Calculated properties

According to r²SCAN+SOC, Hf3PTe3 (No. 11) has a density of states within about 0.4 eV of the Fermi level of 0.355 states/eV per atom.
According to HSE06, Ge substituting for In (10-fold site) in BaRh2In9 (P6/mmm) (1 in 18) has a substitution energy of 0.74 eV.
According to HISS, the (100) surface of YRh2Ga2 (P4/nmm) (4.2 Å film) (remark: doubtful: it includes the strain energy of another functional's geometry) has a surface energy of 1.50 J/m2.
According to HSEsol, BaEuTi2O5 (No. 107) has a theoretical band gap of 0.00 eV.
At the OFR2 level, a film with its surfaces parallel to the (001) planes of Sr3Au2Ge2 (~14 Å thick, indexed on the ordered crystal's axes, outermost Sr replaced by Ba) shows a work function of 2.44 eV.
At the r2SCAN level, a two-dimensional crystal of SnReS4 (No. 51) (2-layer slab) shows a work function of 3.47 eV.
According to PBEsol, Cs-site Ba (Ba_Cs) in CsKCl2F2 (No. 107) (site fraction 1/5) has a net spin moment of the cell of 1 μB and a largest spin moment on one atom of 0.431 μB.
At the PBEsol level, Ti-site Hf (Hf_Ti) in TiTaW4 (No. 65) (site fraction 1/6) shows a density of states within about 0.4 eV of the Fermi level of 0.686 states/eV per atom.
At the PBEsol level, the neutral Pd vacancy (V_Pd) (next to 4 Mg and 8 Pd) in MgNbPd6 (No. 123) (32-atom simulation cell) shows a density of states within about 0.4 eV of the Fermi level of 0.508 states/eV per atom.
According to OFR2, Zr4TiC5 (R-3m) has a density of states within about 0.4 eV of the Fermi level of 0.161 states/eV per atom.
At the PBEsol level, a (001)-oriented Ti3Rh2Pt2 surface (No. 12) (6.3 Å thick film) shows a work function of 4.57 eV.
At the HSE06 level, the (110) surface of MgPtPdGe (F-43m) (6.6 Å film) shows a work function of 4.40 eV.
At the PBEsol level, the (100) surface of MgCd2Hg2S5 (I-4m2) (4.1 Å film) shows an electron affinity of 4.07 eV.
At the r²SCAN+SOC level, neutral antisite Hf on the Ru sublattice (Hf_Ru) in HfRu3C (No. 221) (supercell size: 40 atoms, reference: pure elements) shows a defect formation energy of 1.14 eV.
At the HSE06 level, Nb-site Na (Na_Nb) in Nb4N5 (No. 87) (site fraction 1/16) shows a substitution energy of 2.76 eV.
According to SevenNet-l3i5 (machine-learned potential), InNiSb (No. 216) has an energy of formation of -0.20 eV/atom.